We ran rev-vdW-DF2 on the transition state for diffusion of N into the ferromagnetic Co(0001) surface (2.1 N atoms/nm², between its most stable site up to 2.15 Å deep and that 2.15 to 4.3 Å deep) and found that its N height above the topmost atoms of the clean surface is -1.85 Å, its shortest d(N–Co) is 1.71 Å, its net charge on nitrogen (Bader partitioning) is -0.92 e and its change in the slab's magnetic moment is -3.0 μB.

When 2D SnS (monolayer, SnS prototype) (with +2% strain applied along zigzag at constant armchair lattice parameter, initialized polar and then relaxed) is calculated with GGA-PBEsol (remark: not checked against measurements; another form is lower than the polar one), the 2D stress in the armchair direction (tensile positive) is 0.38 N/m and the zigzag 2D stress σ_zig (positive = tensile) is 0.87 N/m.

When the polar Pca2₁ phase of HfO2 with 12.5 cat.% Gd and compensating vacancies on 3.12% of O sites (film orientation (001), biaxial strain +2%, alloy model: one Hf28Gd4O62 SQS, domain state: single, tensor axes: 1 = long axis, 3 = P direction from the fluorite reference) is calculated with GGA-PBEsol (remark: not checked against measurements), the stiffness coefficient C11 is 154 GPa, the stiffness coefficient C22 is 296 GPa, the stiffness coefficient C33 is 313 GPa, the stiffness coefficient C23 is 85 GPa, the stiffness coefficient C13 is 45 GPa and the stiffness coefficient C12 is 27 GPa.

When trimethyl(pyrrolidino)silane adsorbed on Si(100)-(2×1), with one H on each dimer atom (coverage 0.85 per nm², intact) is calculated with HSE06-D3//r2SCAN+rVV10 (remark: not checked against measurements), the energy of adsorption, negative when adsorption is favorable is -0.64 eV.

We ran HSE on Fe on Si's site in beta-Si3N4 (space group P63/m) (charge 0, spin 2, about Cs symmetry, nucleus: N with 3 Si at 1.73 to 1.74 Å, 4.45 Å from the atom with the most spin) (remark: the ground state is unsure) and found that its ¹⁴N HFC principal value A_ii (lowest in magnitude) is -0.11 MHz, its ¹⁴N A-tensor eigenvalue of intermediate magnitude is -0.19 MHz, its largest-magnitude principal value of the ¹⁴N hyperfine tensor is -1.15 MHz and its part of the ¹⁴N hyperfine constant a_iso due to core-electron spin polarization is 0.34 MHz.

We ran ωB97M-V//ωB97X-D3(BJ) on the dissociation of SrF2⁻ into SrF and F⁻ in the gas phase (remark: not checked against measurements) and found that its dissociation energy D_0 is 3.22 eV.

When C on N's site next to C on N's site in Si2N2O (space group Cmc21) (charge 0, C1 symmetry, atom: one of the defect's two C, with 3 Si as neighbours) is calculated with RPBE at r2SCAN's lattice, the highest local vibrational mode (LVM) frequency with only this atom allowed to move is 895 cm^-1.

When tetragonal (P42/nmc) ZrO2 with Nd on 12.5% of the cation sites and compensating vacancies on 3.12% of the O sites (stress-free, one quasi-random Zr28Nd4O62 cell) is calculated with HSE (remark: not checked against measurements), the ε_∞ (mean) is 4.64.

We ran RPBE on YNi4Si (space group Cmmm, no. 65) (with lattice parameters ordered a < b) (remark: not checked against measurements) and found that its resistivity–mean free path product for transport along a, constant-λ approximation is 15.4 ×10⁻¹⁶ Ω m², its ρ₀λ product along b (constant mean free path approximation) is 9.87 ×10⁻¹⁶ Ω m², its product of bulk resistivity and electron mean free path for current along c, with constant mean free path is 10.7 ×10⁻¹⁶ Ω m² and its direction-averaged ρ₀λ product (constant mean free path approximation) is 11.6 ×10⁻¹⁶ Ω m².

We ran LAK on r2SCAN geometries on an O atom (bonded to 3 In and 1 Zn; 2.93 Å from the defect) at interstitial H (charge -1; as H on metal; nearest metals Zn at 1.7 Å, Zn at 1.8 Å, In at 2.6 Å, In at 2.9 Å and Ga at 3.0 Å) in amorphous oxide with a metal composition of In:Ga:Zn = 5:1:6 (remark: such values missed their lab check; a learned potential made the glass; usually not the lowest form at this charge) and found that its ¹⁷O quadrupolar coupling constant C_Q is 3.93 MHz.

We ran HSE06 at r2SCAN's lattice on interstitial H in zinc-blende AlAs (space group F-43m) (charge -1, C2v symmetry) (remark: the cell may be too small) and found that its mean H–Al distance over 2 neighbors of the defect H atom in a 64-site cell with one k-point is 1.877 Å.

When interstitial Li in BN (space group F-43m) (charge +1, no free-carrier scattering, 1e20 defects/cm³) is calculated with HSE06 (partly with r2SCAN force constants) + T-matrix and Boltzmann transport (remark: the same calculation in r2SCAN missed its lab check on dopants that give free carriers; the defect's scattering is probably a little low), the phonon thermal conductivity at 200 K is 1430 W m⁻¹ K⁻¹, the phonon thermal conductivity at 400 K is 493 W m⁻¹ K⁻¹ and the phonon thermal conductivity at 600 K is 354 W m⁻¹ K⁻¹.

We ran transition-state theory on RPBE//r2SCAN+rVV10 on the reaction H* + H* → H2(g) (recombinative desorption) at two bonded surface atoms (Ga-H and N-H) on otherwise bare GaN(10-10) with its in-plane lattice constants changed by −3.0% (1.24 nm² surface cell) (remark: r2SCAN+rVV10 missed its lab check on barriers) and found that its common logarithm of the reaction rate constant over the barrier (s⁻¹) at T = 700 °C is 1.1, its common logarithm of the reaction rate constant over the barrier (s⁻¹) at T = 900 °C is 3.3 and its common logarithm of the reaction rate constant over the barrier (s⁻¹) at T = 1100 °C is 4.8.

When an O atom (neighbours In at 2.11 Å (which has 6 O), In at 2.11 Å (6 O), In at 2.16 Å (6 O), In at 2.35 Å (6 O)) in amorphous In2O3 (defect-free, quenched sample 4, 1 eV broadening, energy scale calibrated to ZnO's measured peak) is calculated with r2SCAN with a full core hole (remark: not checked against measurements; a learned potential made the glass), the σ_peak (O K-edge absorption, 1st of 2 peaks) is 1.08 Mb and the O K-edge absorption cross section at the 2nd of 2 peaks is 0.93 Mb.

When the gas-phase reaction Al(CH3CH(CH2)CH3)2(acac) → AlH(CH3CH(CH2)CH3)(acac) + CH3C(CH2)CH3 (acac: acetylacetonate) is calculated with ωB97M(2)//PBE0-D3(BJ) (remark: the same calculation in ωB97M-V missed its lab check on main-group barriers), the activation enthalpy at 298 K (one step) is 204.8 kJ mol⁻¹.

We ran one-shot HSE06 on r2SCAN+rVV10 orbitals and geometries on a free-standing (-111) film of 5 cation layers cut from monoclinic (P21/c) Hf0.5Zr0.5O2 (Hf and Zr in alternate planes, with 1 H2O taken up on each face per 44 Å² cell) (remark: not checked against measurements; sensitive to the arrangement of H) and found that its ionisation energy change ΔIE from the bare film (bulk band-edge reference, two-face average) is -0.48 eV.

When a free-standing (0001) film of 4 cation layers cut from hexagonal (P-3m1) La2O3 (indexed on a 3.9 × 3.9 × 6.1 Å cell, 2×2 cell, with 5 H2O taken up on each face per 53 Å² cell) is calculated with PBEsol on r2SCAN+rVV10 geometries (remark: not checked against measurements; the film left that phase as it relaxed, and what it became depends on the search; the phase may yet survive in DFT), the surface excess energy per unit area relative to the parent crystal and gaseous H2O at 0 K, averaged over both sides is -0.993 J/m² and the energy relative to the bulk hexagonal (P-3m1) phase and free H2O at 0 K is -414.0 meV per cation.

When an O atom (of a hydroxyl; neighbours Ga at 1.92 Å (which has 5 O), Ga at 2.04 Å (5 O); H at 0.973 Å; 0.97 Å from the defect) at interstitial H (charge +1; as a hydroxyl; nearest metals Ga at 2.4 Å, Ga at 2.4 Å, Ga at 2.7 Å, Ga at 2.8 Å and Ga at 3.0 Å) in indium gallium oxide (amorphous, 1 In per 2 Ga) is calculated with LAK ΔSCF on r2SCAN geometries (remark: a learned potential made the glass; includes a lasting rearrangement of the glass; without the cell's charged background, about 0.2 eV higher per unit of positive charge), the O 1s core-level shift (CLS) from the mean O binding energy in the pristine film is 1.10 eV.

When the gas-phase dissociation HfCl3(OSiMe3) → HfCl2(OSiMe3) + Cl is calculated with r2SCAN-D4//ωB97X-D3(BJ) (remark: not checked against measurements), the bond dissociation energy D_0 is 5.31 eV.

We ran r2SCAN+rVV10//rev-vdW-DF2 on the reaction Hf(HN(CH3)2)(N(CH3)2)N* → Hf(N(CH3)2)N* + HN(CH3)2* on Hf/N-terminated HfN(100) (remark: the same calculation in rev-vdW-DF2 missed its lab check; the program warned about an electronic state) and found that its activation barrier relative to the adsorbed reactant is 0.59 eV.

When interstitial H in amorphous In-Ga-Zn oxide (In:Ga:Zn = 1:3:6) (mean over sites) is calculated with HISS (remark: a learned potential made the glass; not checked against measurements; in r2SCAN it would probably ionise first at some sites), the lowest saddle-point energy relative to the initial site for one H hop between metals, q = -1 is 0.84 eV.

When the reaction CH3OH* → CH2OH* + H* on Ni(111) is calculated with harmonic transition-state theory on optB88-vdW//rev-vdW-DF2 (remark: the same calculation in rev-vdW-DF2 missed its lab check on barriers), the log10 k_f(200 °C) in s⁻¹ is 4.6, the log10 k_f(300 °C) in s⁻¹ is 6.0, the log10 k_f(400 °C) in s⁻¹ is 7.0, the base-10 logarithm of the per-site reverse rate constant in s⁻¹ at 300 °C and unit coverages is 7.5 and the base-10 logarithm of the reactive sticking coefficient at 300 °C is -4.8.

When the reaction SiHCl3(g) → SiHCl2* + Cl* (dissociative adsorption; the two halves go to the two atoms of one dimer) at whichever two nearby dimer atoms give the lowest path (bare Ge and bare Ge) on clean Si(001)-2×1, with its top two layers of Ge (2.36 nm² cell) is calculated with transition-state theory on r2SCAN+rVV10 (remark: this method missed its lab check on barriers), the common logarithm of the rate constant in s⁻¹ for the adsorbed reactant to cross the barrier at 800 °C is 9.8 and the common logarithm of the rate constant in s⁻¹ for the adsorbed reactant to cross the barrier at 1000 °C is 10.1.

When fluorine replacing oxygen neighboring hydrogen at an interstitial site in zircon-type ZrSiO4 (lowest-energy configuration for each charge state) is calculated with DD-r2SCAN (remark: the supercell may bias an open shell's anisotropy; not checked against measurements), the strain derivative of the defect formation energy, dE_f/dε, for biaxial tension in the (001) plane, q = -1, E_F at the VBM is -81 meV/%, the lowest slope of formation energy vs. tensile strain among defect orientations, uniaxial stress along [100], charge -1, Fermi level at the valence band maximum is -48 meV/% and the upper limit over orientations of the formation energy vs. tensile strain slope, uniaxial stress along [100], charge -1, Fermi energy at the valence band edge is -29 meV/%.